Calculated properties

## TaNb$_{5}$P$_{6}$ (Imm2)
GGA-PBE results
atomic volume: 16.0 A^3/atom